Compound & Symmetry & Case & Method & Electronic DOS in a window of about ±0.4 eV centered on the Fermi energy [states/eV per atom] \\
\hline
CaY2AlO & P4/mmm & point defect v_O⁰, 30-atom cell & LDA & 0.543 \\
Ti3Co2Cu3 & P-62m & Au substituting for Cu, 1 in 9 & HSE06 & 0.367 \\